a free-standing (001) film of 6 cation layers cut from monoclinic (P21/c) HfO2 (2×1 cell, bare, doped with 1 N for O and 1 F for O per 53 Å² cell, dopants in the outermost cation layer) was studied in r2SCAN+rVV10 (remark: not checked against measurements), where its shortest N–F distance equals 3.35 Å and its mean change in the vectors of bonds distant from the dopant sites equals 0.01 Å.